Calculated properties

gaseous W(vtms)(CO)4⁻, rearranged, anion of: tetracarbonyl(vinyltrimethylsilane)tungsten; ωB97M-V//ωB97X-D3(BJ); ground state multiplicity M: 2
gaseous PdCpH, name: (cyclopentadienyl)hydridopalladium; ωB97M-V//ωB97X-D3(BJ); ground state multiplicity M: 1
gaseous Cu(Si(CH2)(CH3)2(CHCH2))(hfac), hfac: hexafluoroacetylacetonate; ωB97M-V//ωB97X-D3(BJ); multiplicity of the most stable spin state: 2
gaseous RhO(C2H4)2(acac), acac: acetylacetonate; ωB97M-V//ωB97X-D3(BJ); multiplicity of the most stable spin state: 3
gaseous CoH(cod)⁺, rearranged, cation of: (1,5-cyclooctadiene)hydridocobalt; ωB97M-V//ωB97X-D3(BJ) (remark: a ground state's spin is unsure; spin-contaminated); ground state multiplicity M: 2
gaseous CrCp(NH2)⁻, anion of: amido(cyclopentadienyl)chromium; ωB97M-V//ωB97X-D3(BJ); ground state multiplicity M: 6
gaseous Fe(CO)3(thf), name: tricarbonyl(tetrahydrofuran)iron; ωB97M-V//ωB97X-D3(BJ); ground state multiplicity M: 3
gaseous W(OOH)Cl4; ωB97M-V//ωB97X-D3(BJ); multiplicity of the most stable spin state: 2